ωB97X-D3(BJ) predicts that gaseous GeMe3Br⁺ (doublet, cation of: bromotrimethylgermane) has a largest ∠C–Ge–C of 124 degrees.